Task: estimate the r²SCAN+rVV10 result for a Cl atom (bonded to Si; one of 2 alike) of intact adsorbed SiCl4 on AlN(10-10), with one NH2 on each top Al and one H on each top N (coverage 1.08 per nm²).
Answer: r(Cl-Si) 2.16 angstrom and z coordinate relative to the highest non-hydrogen atom of the slab without adsorbate 2.9 angstrom